compound; symmetry; method; energy of mixing from GeSiO4 and GeSiS4 in the I-4 structure [meV/atom]
GeSiSO3; P1; DFT-PBEsol; 39.90